Simulation summary

- rhombohedral Sb2Te3 [No. 166], two-dimensional crystal, number of layers: 3: PBE+D3(BJ) IP 4.56 eV